Calculations on N1 Ta3 Zn2 (001) (No. 213) (3.5 Å thin film) with r²SCAN+rVV10 (remark: doubtful: the k-mesh, or the interpolation on it, may be too coarse) yield a workfunction of 4.05 eV.